First-principles data

| compound | space group | case | functional | remark | mean electron mass [m_e] | lab value |
|---|---|---|---|---|---|---|
| Ag₂GaAlO₄ | P2/m, #10 | pressurized to 7.5 GPa | DFT-PBE | - | 0.40 | - |
| CdZn5S3Se3 | P3m1 | - | DFT-PBEsol | - | 0.11 | - |
| YTaO₄ | P-4m2, #115 | - | DFT-r2SCAN | doubtful | 0.74 | - |
| Sr₂ZrSnO₆ | I4/m, #87 | biaxial ε_∥ = +1%, (110) plane | DFT-PBEsol | doubtful | 0.50 | - |
| Rb₆BiAs | P4/mmm, #123 | pressurized to 4.5 GPa | PBE+D3 | - | 0.14 | - |
| InGaAl2O6 | Cm | - | DFT-PBEsol | - | 0.29 | - |
| GeSiO₄ | P2₁/c, #14 | +2% uniaxial strain parallel to [001] | DFT-PBE | - | 0.33 | - |
| Tl₃VSe₄ | I-43m, #217 | - | WC | - | 1.47 | - |
| scheelite-type NaO₄I | - | +3% biaxial strain parallel to (001), zero out-of-plane strain | DFT (LDA) | - | 0.54 | - |
| MoSeTe | - | sheet, -0.75% uniaxial strain in its plane, at right angles to a shortest lattice vector | revPBE | - | 0.62 | - |
| Sb₂Se₃ | Pnma, #62 | - | GLLB-SC | doubtful | 0.52 | electron mass = 2.2 m_e |
| brannerite-type ZnV₂O₆ | C2/m, #12 | - | DFT-r2SCAN | - | 1.75 | - |